DFT results

## atomic N adsorbed on W(110), with half a layer of O in threefold hollows (2×1), θ = 0.88 nm⁻²
rev-vdW-DF2 results
remark: a bond of the surface opens
shortest N-W bond length between adsorbate and surface: 1.96 angstrom